First-principles data

Compound, Symmetry, Theory, Absorption of a small sphere in water (400 to 700 nm) [μm²/μm³], Absorption of a small sphere in water (700 to 1350 nm) [μm²/μm³]
In3GaSn, "P21/m, monoclinic", r²SCAN, 4.4, 1.2
La5IrS4, "I4/m, tetragonal", r²SCAN+rVV10, 16, 13
Ca5Ni6Ge6, "Im-3m, cubic", r²SCAN, 21, 8.3
Nb3Mo2Ru, "P4/mmm, tetragonal", r²SCAN, 10, 2.9